Simulation summary

When a neutral Li interstitial in K2LiSb (Cmcm) (32-atom cell) is calculated with RS-DDH, the largest atomic spin magnetic moment is 0.013 μB.